Calculations on polar o-Hf0.5Zr0.5O2 with 6.25% of the cations replaced by Ca and 3.12% of the O sites left vacant as compensation ((001) film at -2% biaxial strain, one quasi-random Hf15Zr15Ca2O62 cell) with r²SCAN+rVV10 (remark: not checked against measurements) yield a mean static permittivity (at fixed strain) of 21.9, a static permittivity normal to the film (at fixed strain) of 25.5, a mean optical permittivity of 4.77, a static permittivity along the long axis a (at fixed strain) of 18.9, a static permittivity along b (at fixed strain) of 21.4 and a static permittivity along the polar axis c (at fixed strain) of 25.5.
Calculations on Gd-doped m-ZrO2 (P21/c), 6.25 cat% Gd, with 1.56% compensating O vacancies (stress-free, one quasi-random Zr30Gd2O63 cell) with HSE06 on r²SCAN+rVV10 geometries (remark: not checked against measurements) yield an energy relative to the polar Pca21 phase of -52.3 meV per formula unit.
With optB88-vdW//rev-vdW-DF2, we obtain for CHOH adsorbed on the Mo(110) surface precovered with 6.2 × 10^14 O atoms/cm² (1.12 nm² cell) (remark: the same calculation in rev-vdW-DF2 missed its lab check on clean surfaces) a formation energy (against CH4(g), H2O(g) and H2(g)) of 1.22 eV.
Calculations on single V atom on freestanding pristine monolayer MoTe2 in the 1H phase with rev-vdW-DF2 on r²SCAN+rVV10 geometries (remark: not checked against measurements; assumes that the spin changes freely) yield a barrier to pass through the sheet from its deepest site of 3.38 eV.
Calculations on the reaction [C5H6O2]H* + HfCl4 → [C5H6O2]HfCl3* + HCl at a full inhibitor layer of acetylacetone (enol) (bound by Hacac → C5H7O2* + ½ H2; 2.4 per nm²) on bare Pt(111) surface (1.67 nm² cell) with r²SCAN+rVV10 yield a reacting H-Cl distance at the transition state of 1.43 Å, a reacting Hf-O distance at the transition state of 2.21 Å, a reacting O-H distance at the transition state of 1.44 Å and a reacting Hf-Cl distance at the transition state of 2.66 Å.
Calculations on the reaction Ni(acac)* → Ni(CH3C(O)CHC(CH2)O)* + H* on Ni(111) (acac: acetylacetonate) with harmonic transition-state theory on optB88-vdW//rev-vdW-DF2 (remark: the same calculation in rev-vdW-DF2 missed its lab check on barriers) yield a log10 of the forward rate constant in s⁻¹ (200 °C) of 7.3, a log10 of the forward rate constant in s⁻¹ (300 °C) of 8.1, a log10 of the forward rate constant in s⁻¹ (400 °C) of 8.7 and a log10 of the backward rate constant in s⁻¹ (300 °C, per site at unit coverages) of 6.7.
Calculations on the gas-phase ion-pair formation e⁻ + MgHCl → MgH⁺ + Cl⁻ + e⁻ with r²SCAN-D4//ωB97X-D3(BJ) (remark: not checked against measurements) yield a thermochemical threshold energy at 0 K of 8.34 eV.
With ωB97M-V//r²SCAN+rVV10, we obtain for the reaction O-H* + Ru(chd)(CO)3 → O-Ru(CO)3(chd·H)* (Ru(chd)(CO)3 = tricarbonyl(1,3-cyclohexadiene)ruthenium) on amorphous SiO2 with 4.1 OH per nm² (1.45 nm² cell) (remark: not checked against measurements; one patch of a glass that a learned potential made; the slab has a lower form) a reaction energy (from the separated reactants to the adsorbed products) of -0.72 eV.
Calculations on the second transition state in the aqueous cleavage of the Si-Cl bond of Si(OSiH3)(OH)2-Cl (a cluster model of SiO2 with leftover Cl) by water (helped by HF) (3 further explicit waters, etchant at 1 mol/L, associative path; at this point: Si-Cl breaks and H transfer) with B3LYP-D4/C-PCM yield a Si-Cl distance (bond to the leaving group) of 2.622 Å and a magnitude of the imaginary frequency of 80 cm-1.
With RPBE on r²SCAN geometries, we obtain for aluminum diffusing by the vacancy mechanism in Nb4N3 (I4/mmm, tetragonal) (on Nb's site, paired with a vacancy of Nb) (remark: not checked against measurements) a solute-vacancy binding energy (positive if they attract) of 0.16 eV.
With HSE06-D3//r²SCAN+rVV10, we obtain for iPrOH adsorbed on Ge(100)-(2×1), with one Cl on each dimer atom (coverage 0.78 per nm², intact) (remark: not checked against measurements) an adsorption energy (negative if bound) of -0.35 eV.
With r²SCAN+rVV10, we obtain for MgCp2 adsorbed on bare CoSi2(111), ending in a Si-Co-Si trilayer (coverage 0.91 per nm², intact) (remark: partly dissociated, with a bond stretched by over 18%) a largest change in C-H bond length on adsorption of 0.098 Å and a largest change in C-C bond length on adsorption of 0.052 Å.